β-Si3N4 (P63/m), Rh on Si's site, net spin 1 μB at charge -2 and 0 μB at charge -3, in a metastable form at charge -2 / HISS (remark: one charge is never the lowest (negative U); the spin is unsure) / ΔQ in the one-dimensional configuration coordinate diagram (-2/-3): 8.20 amu^½ Å / largest shift in atomic position between the relaxed -2 and -3 charge states: 1.10 Å
monoclinic HfO₂, substitutional Ba impurity at the Hf site, net spin 1 μB at charge -1 and 0 μB at charge -2 / r²SCAN (remark: one charge is never the lowest (negative U)) / ΔQ in the one-dimensional configuration coordinate diagram (-1/-2): 4.78 amu^½ Å / largest shift in atomic position between the relaxed -1 and -2 charge states: 0.27 Å
InGaZnO4 (P2/m), Tc on Ga's site, with its cations ordered, net spin 2 μB at charge +2 and 3 μB at charge +1 / DD-r²SCAN / ΔQ in the one-dimensional configuration coordinate diagram (+2/+1): 2.92 amu^½ Å / largest shift in atomic position between the relaxed +2 and +1 charge states: 0.19 Å
4H-SiC (P63mc), interstitial Mo, net spin 3 μB at charge +3 and 2 μB at charge +2 / HISS (remark: the spin is unsure) / ΔQ in the one-dimensional configuration coordinate diagram (+3/+2): 0.95 amu^½ Å / largest shift in atomic position between the relaxed +3 and +2 charge states: 0.07 Å
wurtzite GaN, substitutional Ni impurity at the Ga site, net spin 3 μB at charge 0 and 2 μB at charge -1 / HSE06 / ΔQ in the one-dimensional configuration coordinate diagram (0/-1): 1.05 amu^½ Å / largest shift in atomic position between the relaxed 0 and -1 charge states: 0.13 Å
zinc-blende Si₀.₅Ge₀.₅ (F4̄3m), interstitial H neighboring a substitutional Sb impurity at the Si site, an ordered alloy, net spin 0 μB at charge +2 and 1 μB at charge +1, in a metastable form at charge +1 / HISS (remark: one charge is never the lowest (negative U); the pair isn't bound at some charges) / ΔQ in the one-dimensional configuration coordinate diagram (+2/+1): 1.30 amu^½ Å / largest shift in atomic position between the relaxed +2 and +1 charge states: 0.09 Å
c-Si, interstitial H neighboring Pt at a substitutional site, net spin 1 μB at charge 0 and 0 μB at charge -1 / HSE06 (remark: the spin is unsure) / ΔQ in the one-dimensional configuration coordinate diagram (0/-1): 2.95 amu^½ Å / largest shift in atomic position between the relaxed 0 and -1 charge states: 0.27 Å
alpha-quartz SiO₂, interstitial Na, net spin 1 μB at charge 0 and 0 μB at charge -1, in a metastable form at charge -1 / DD-r²SCAN (remark: one charge is never the lowest (negative U)) / ΔQ in the one-dimensional configuration coordinate diagram (0/-1): 7.14 amu^½ Å / largest shift in atomic position between the relaxed 0 and -1 charge states: 1.07 Å
sinoite (Si₂N₂O), Si vacancy, net spin 1 μB at charge -3 and 0 μB at charge -4 / r²SCAN (remark: an unsure charge correction) / ΔQ in the one-dimensional configuration coordinate diagram (-3/-4): 1.56 amu^½ Å / largest shift in atomic position between the relaxed -3 and -4 charge states: 0.22 Å